ordered Sb₀.₅P₀.₅AsGa (Imm2) by PBE => density 4.638 g/cm³, mean distance to the nearest neighbour 2.494 Å, lattice constant a 4.096 Å, lattice constant b 12.76 Å, lattice constant c 6.058 Å, mean distance from the Sb site to its 4 nearest neighbours 2.806 Å